First-principles data

molybdenum phosphide MoP (No. 187), Si dissolved, element-rich limits at μ_i = μ_i(pure element) or where a vacancy formation energy reaches zero, other compounds neglected by PBEsol on r2SCAN geometries (remark: the same calculation in r2SCAN missed its lab check) -> equilibrium activation energy for diffusion by the P vacancy mechanism, relative to its most stable site (Mo-rich limit) 3.62 eV, equilibrium activation energy for diffusion by the P vacancy mechanism, relative to its most stable site (P-rich limit) 5.15 eV